{"formula": "Cd4ZnSTe4", "sg": "R3m", "xc": "DFT (PBEsol)", "incompressibility [GPa]": 45}
{"formula": "Ta-Cr-Mn-Co compound Ta2CrMnCo2", "sg": "C2/m", "xc": "SevenNet-0 (machine-learned potential)", "incompressibility [GPa]": 183}
{"formula": "AuNi2Zn", "sg": "I-4m2", "xc": "PET-OMat-S (machine-learned potential)", "incompressibility [GPa]": 155}
{"formula": "Ta2WMoP4", "sg": "P-6m2", "xc": "SevenNet-l3i5 (machine-learned potential)", "incompressibility [GPa]": 248}
{"formula": "Hf2CN4", "sg": "P-3m1", "xc": "PET-MAD-S 1.6 (machine-learned potential)", "incompressibility [GPa]": 176}
{"formula": "strontium indium phosphide SrIn2P2", "sg": "R-3m", "xc": "DFT (PBEsol)", "incompressibility [GPa]": 56}
{"formula": "Sc2SiGeSe6", "sg": "R3", "xc": "rVV10", "incompressibility [GPa]": 33}
{"formula": "tantalum niobium silicide Ta2NbSi", "sg": "Ama2", "xc": "PET-MAD-S 1.6 (machine-learned potential)", "incompressibility [GPa]": 160}
{"formula": "CdHgSSe", "sg": "P3m1", "xc": "DFT (PBEsol)", "incompressibility [GPa]": 55}
{"formula": "rhodium aluminum boride Rh6Al2B", "sg": "Fm-3m", "xc": "PET-MAD-S 1.6 (machine-learned potential)", "incompressibility [GPa]": 229}
{"formula": "lanthanum molybdenum oxide La6MoO12", "sg": "R-3", "xc": "MACE-MPA-0 (machine-learned potential)", "incompressibility [GPa]": 117}
{"formula": "Mg-Hf-Zr-Ag compound MgHfZrAg", "sg": "P4mm", "xc": "PET-OMat-S (machine-learned potential)", "incompressibility [GPa]": 73}